Simulation summary

Q: What does SOGGA give for the AlMo (100) surface (P4/nmm, tetragonal) (8.0 Å film)?
A: The density of states within about 0.2 eV of the Fermi level is 0.881 states/eV per atom.

Q: What does r2SCAN give for stillwellite-type BO5PPb?
A: The formation energy is -2.33 eV/atom.

Task: estimate the HSE06 result for the C2Eu (100) surface (I4/mmm, tetragonal) (3.8 Å film).
Answer: ionization energy 4.45 eV

Q: What does SevenNet-l3i5 (machine-learned potential) give for the NOTi6 (10-11) surface (P-31c, trigonal) (8.0 Å film)?
A: The surface energy is 1.25 J/m2.

Q: What does SOGGA give for zinc replacing nickel in LaN4NiZr2 (Cmcm, orthorhombic) (1 in 4)?
A: The density of states within about 0.4 eV of the Fermi level is 0.336 states/eV per atom.

Task: estimate the PBEsol result for the CSe5Y6 (010) surface (C2/m, monoclinic) (11.9 Å film).
Answer: surface energy 0.89 J/m2

Q: What does MACE-MPA-0 (machine-learned potential) give for Co2RbSe2 (I4/mmm, tetragonal)?
A: The shear modulus (Hill average) is 19.00 GPa, the Young's modulus (Hill average) is 47.47 GPa, the elastic constant C11 is 68.11 GPa, the elastic constant C12 is 22.90 GPa, the elastic constant C13 is 18.29 GPa and the elastic constant C33 is 39.97 GPa.

Q: What does PBEsol+U give for bromine replacing sulfur in CrS6Sc3 (R-3, rhombohedral) (16.7% Br) (remark: doubtful)?
A: The calculated widest gap near the Fermi level is 0.940 eV.

Q: What does HSE06 give for aluminum replacing silicon in SiTe (R-3m, rhombohedral) (1 in 14) (remark: doubtful: it includes the strain energy of another functional's geometry)?
A: The substitution energy is -0.87 eV.

Task: estimate the PBEsol result for the (010) surface of PtPdSi (Amm2) (14.9 Å film).
Answer: calculated band gap 0.00 eV

Q: What does optPBE-vdW give for neutral palladium on the nickel site in NiPdSrZn (R3m, rhombohedral) (32-atom cell)?
A: The density of states within about 0.4 eV of the Fermi level is 0.493 states/eV per atom.

Task: estimate the HSE12s result for hafnium replacing vanadium (6-fold site) in Ni6V7 (R-3m, rhombohedral) (1 in 28).
Answer: density of states within about 0.4 eV of the Fermi level 0.765 states/eV per atom

Q: What does PET-OMat-S (machine-learned potential) give for GeSnSiC3 (P1)?
A: The volume is 13.1 Å³/atom.

Task: estimate the HSE06 result for a neutral vacant germanium site in GePtTe (P213, cubic) (24-atom cell, from the pure elements) (remark: doubtful: it includes the strain energy of another functional's geometry).
Answer: formation energy 2.66 eV

Q: What does PBEsol give for Cd5Hg7S12 (Pm, monoclinic)?
A: The mean distance from Cd to its 4 nearest neighbours is 2.528 Å and the mean distance from Hg to its 4 nearest neighbours is 2.548 Å.

Task: estimate the HSE06 result for silver replacing palladium (14-fold site) in IrPd3Sc4 (P4/mmm, tetragonal) (1 in 12) (remark: doubtful).
Answer: substitution energy 1.72 eV

Task: estimate the r2SCAN result for palladium replacing platinum in Ba6NiPt (P-31c, trigonal) (1 in 4).
Answer: lattice constant a 7.807 Å, lattice constant c 14.91 Å, mean distance from the doped site to its 6 nearest neighbours 3.195 Å and change in volume per atom 0.242 %

Q: What does HSE06 give for the Ag5Pt7 (100) surface (P2/m, monoclinic) (5.9 Å film)?
A: The density of states within about 0.2 eV of the Fermi level is 0.385 states/eV per atom.

Q: What does PBEsol give for Y3Zn2Al3 (Cmcm)?
A: The formation energy is -0.46 eV/atom.

Q: What does r2SCAN give for a neutral vacant germanium site in GaGe3Mn4 (R3, rhombohedral) (32-atom cell)?
A: The density of states within about 0.4 eV of the Fermi level is 0.486 states/eV per atom, the spin polarisation near the Fermi level is -43.89 %, the net spin moment of the cell is 41.1 μB and the largest spin moment on one atom is 3.105 μB.

Task: estimate the r2SCAN+rVV10 result for a neutral vacant tungsten site in Co3Ni4W (I4/mmm, tetragonal) (32-atom cell).
Answer: density of states within about 0.4 eV of the Fermi level 0.828 states/eV per atom, spin polarisation near the Fermi level -46.89 %, net spin moment of the cell 28.41 μB and largest spin moment on one atom 2.090 μB

Q: What does SOGGA give for calcium replacing barium (8-fold site) in monoclinic Ba2O4Ti (1 in 8) (remark: doubtful: it includes the strain energy of another functional's geometry)?
A: The substitution energy is 0.15 eV.

Task: estimate the PBEsol result for a (100)-oriented film of Al6Co2Ni3Pt (about 12 Å thick ({102} on the underlying tetragonal axes), with Ru for the outermost Co).
Answer: work function 4.87 eV

Task: estimate the r2SCAN+rVV10 result for the (100) surface of VPd2NiGe2 (P21/m) (18.6 Å film) (remark: doubtful: it includes the strain energy of another functional's geometry).
Answer: surface energy 1.27 J/m2